Simulation summary

[r2SCAN meta-GGA] Pt on Si's site near the interface of Si3N4 on Si(001), 3.9 Å into the Si from interface 1 (remark: one site in one model; one charge is only metastable): ε(+2/+1) − E_VBM, Si = -0.52 eV, ε(+1/0) − E_VBM, Si = -0.06 eV, ε(-1/-2) − E_VBM, Si = 1.12 eV
[TASK] O vacancy with added 2 H near the interface of HfO2/SiO2 on Si(001) (model 2), 0.0 Å into the Si from interface 1, the upper (001) face of Si against SiO2 (remark: one site in one model; one charge is only metastable; the same calculation in HSE06 missed its lab check): ε(+2/0) − E_VBM, Si = -0.58 eV, ε(+1/0) − E_VBM, Si = -1.42 eV
[TASK] vacant Si site near the SiO₂/Si(001) interface (structural model 3), 0.5 Å into the Si from interface 1, at a site bonded to 4 Si (remark: one site in one model; one charge is only metastable; includes a wider rearrangement of the stack; the same calculation in HSE06 missed its lab check): ε(0/-1) − E_VBM, Si = 1.91 eV
[HSE06 hybrid DFT] O_i close to the Si(001)–Si₂N₂O boundary, 2.6 Å into the amorphous Si2N2O from interface 2, bonded to 3 Si at charge 0, bonded to 3 Si at charge -2 (remark: one site in one model; one charge is only metastable; this method missed its lab check): ε(0/-2) − E_VBM, Si = 1.81 eV, E_C − E_t (0/-2, Si) = -0.68 eV, thermodynamic transition level ε(0/-2) relative to the valence band maximum of amorphous Si₂N₂O = 3.50 eV, E_c − E(0/-2), amorphous Si₂N₂O = 1.51 eV
[TASK] Si₄O₅N₂/Si(001), Si dangling bond (backed by three Si, a model of the Pb1 centre) with Al in place of the Si near the interface, 1.1 Å into the Si from interface 2 (remark: one site in one model; the same calculation in HSE06 missed its lab check): ε(+2/0) − E_VBM, Si = 0.06 eV
[HISS] 2H-decorated Si vacancy near the HfO₂/Si(001) interface, 3.1 Å into the Si from interface 1, the upper (001) face of Si against HfO2 (remark: one site in one model; one charge is only metastable; the same calculation in HSE06 missed its lab check): ε(-1/-2) − E_VBM, Si = 1.73 eV